{"compound": "Cl diffusion along the Σ5 (310)[001] symmetric tilt grain boundary in fcc Rh", "method": "DFT (PBEsol)", "remark": "the same calculation in r2SCAN missed its lab check", "segregation energy relative to the most stable site in bulk Rh (negative = favourable) [eV]": -1.53}